Simulation summary

[PBEsol+DMFT] ScTi2N (Cmmm, orthorhombic): maximum PM-phase persistent d-shell moment = 0.130 Bohr magnetons, max. d-shell μ_inst = 1.591 Bohr magnetons, QP mass enhancement = 1.165
[PBEsol+DMFT] beta-W-type Nb3In, at 6 GPa: maximum PM-phase persistent d-shell moment = 0.190 Bohr magnetons, max. d-shell μ_inst = 1.749 Bohr magnetons, QP mass enhancement = 1.139